{"compound": "hexagonal La2O3", "system": "nearest-neighbor H(i)–N(O) pair, charge -1, spin 1/2, on the O site with 6 La at a mean 2.73 Å, about C3v symmetry, nucleus: H with 1 N at 1.05 Å and 3 La at 2.38 Å, part of the defect and with the most spin", "method": "HSE06", "remark": "this charge is never the stable one", "principal ¹H hyperfine value (smallest in size) [MHz]": -10.2, "principal ¹H hyperfine value (middle in size) [MHz]": -10.2, "principal ¹H hyperfine value (largest in size) [MHz]": 20.4}
{"compound": "MgO", "space_group": "Fm-3m", "system": "B on Mg's site next to interstitial H, charge +1, spin 1/2, about Cs symmetry, nucleus: H with 1 O at 1.15 Å, part of the defect, 1.56 Å from the atom with the most spin", "method": "HSE06", "remark": "this charge is never the stable one", "principal ¹H hyperfine value (smallest in size) [MHz]": 145, "principal ¹H hyperfine value (middle in size) [MHz]": 148, "principal ¹H hyperfine value (largest in size) [MHz]": 279}